Fe2CoCuN (space group P4/mmm), C substituting for N, 1 in 8
functional: r2SCAN
DOS near EF (about ±0.4 eV): 0.754 states/eV per atom
spin polarization near the Fermi level: -63.50 %
M_tot per cell: 51.42 μ_B
largest local magnetic moment (spin contribution): 2.575 μ_B

intermetallic SrPt2GaAl (space group I-4m2, no. 119), iridium atom occupying a platinum lattice site, 1-in-10 replacement
functional: HSE06
DOS near EF (about ±0.4 eV): 0.384 states/eV per atom

TaNbN (space group P-3m1)
functional: r2SCAN
DOS near EF (about ±0.4 eV): 0.431 states/eV per atom

intermetallic YRh4Ga6 (space group P-6m2, no. 187), platinum atom occupying a rhodium lattice site (9-fold site), 1-in-12 replacement
functional: rev-vdW-DF2
DOS near EF (about ±0.4 eV): 0.394 states/eV per atom

intermetallic Ru4Rh5 (space group I4/mmm, no. 139), nickel atom occupying a rhodium lattice site (next to 8 Rh and 4 Ru), 1-in-15 replacement
functional: PBEsol
DOS near EF (about ±0.4 eV): 1.011 states/eV per atom

α-TiCr2, cobalt atom occupying a titanium lattice site, 1-in-8 replacement
functional: r2SCAN
DOS near EF (about ±0.4 eV): 0.703 states/eV per atom
spin polarization near the Fermi level: 9.62 %
M_tot per cell: 4.321 μ_B
largest local magnetic moment (spin contribution): 2.012 μ_B

intermetallic Hf5AgSn3 (space group P6_3/mcm, no. 193), zirconium atom occupying a hafnium lattice site (7-fold site), 1-in-20 replacement
functional: LDA
DOS near EF (about ±0.4 eV): 0.713 states/eV per atom

CaLaTi2O6 (calcium lanthanum titanium oxide) (space group R32, no. 155)
functional: OFR2
DOS near EF (about ±0.4 eV): 0.295 states/eV per atom